At the PBEsol on HSE06 geometries level, a substitutional chlorine impurity at the oxygen site paired with a substitutional gallium impurity at the aluminum site in alpha-Al$_{2}$O$_{3}$ [R$\bar{3}$c] (charge 0, spin 1/2, about C1 symmetry, nucleus: Ga with 3 O at 1.90 to 2.03 Å and 1 Cl at 2.43 Å, part of the defect and with the most spin) (remark: this charge is never the stable one; the isotropic part lacks core polarization) shows an A$_{iso}$(⁶⁹Ga) of 7799 MHz and an axial hyperfine coupling constant b of ⁶⁹Ga (with A∥ = a + 2b) of 4.18 MHz.
According to HSE06, Ca on Ga's site next to Li on Ga's site in wurtzite GaN [P63mc] (charge -2, spin 1/2, about Cs symmetry, nucleus: Ga with 4 N at 1.94 to 1.96 Å, 3.35 Å from the atom with the most spin) (remark: the isotropic part lacks core polarization) has an A$_{iso}$(⁶⁹Ga) of -6.04 MHz and an axial hyperfine coupling constant b of ⁶⁹Ga (with A∥ = a + 2b) of 0.48 MHz.
At the PBEsol on HSE06 geometries level, a substitutional titanium impurity at the gallium site in monoclinic Ga$_{2}$O$_{3}$ (charge 0, spin 1/2, on the Ga site with 6 O at a mean 2.00 Å, about Cs symmetry, nucleus: Ga with 4 O at 1.83 to 1.86 Å, 3.45 Å from the atom with the most spin, mean of 2 alike) (remark: rough, as it's sensitive to the k-mesh; the isotropic part lacks core polarization) shows an A$_{iso}$(⁶⁹Ga) of 4.36 MHz and an axial hyperfine coupling constant b of ⁶⁹Ga (with A∥ = a + 2b) of 0.34 MHz.
According to r²SCAN on HSE06 geometries, a substitutional iridium impurity at the gallium site in zinc-blende GaAs [F$\bar{4}$3m] (charge 0, spin 1, about Cs symmetry, nucleus: Ga with 4 As at 2.45 to 2.49 Å, 3.99 Å from the atom with the most spin, mean of 2 alike) (remark: the ground state is unsure; the isotropic part lacks core polarization; in a test radical the isotropic part was over 25% off the all-electron value) has an A$_{iso}$(⁶⁹Ga) of 41.5 MHz and an axial hyperfine coupling constant b of ⁶⁹Ga (with A∥ = a + 2b) of 2.33 MHz.
According to PBEsol on HSE06 geometries, a substitutional tellurium impurity at the phosphorus site paired with a gallium monovacancy in zinc-blende GaP [F$\bar{4}$3m] (charge -1, spin 1/2, about Cs symmetry, nucleus: Ga with 4 P at 2.35 to 2.38 Å, 2.35 Å from the atom with the most spin, mean of 2 alike) (remark: the isotropic part lacks core polarization) has an A$_{iso}$(⁶⁹Ga) of -28.2 MHz and an axial hyperfine coupling constant b of ⁶⁹Ga (with A∥ = a + 2b) of 2.70 MHz.
At the HSE06 level, Ga on Sn's site next to Zn on Sn's site in rutile SnO2 [P42/mnm] (charge -2, spin 1/2, about Cs symmetry, nucleus: Ga with 6 O at 1.93 to 2.09 Å, part of the defect, 2.09 Å from the atom with the most spin) (remark: the isotropic part lacks core polarization) shows an A$_{iso}$(⁶⁹Ga) of -46.5 MHz and an axial hyperfine coupling constant b of ⁶⁹Ga (with A∥ = a + 2b) of -0.37 MHz.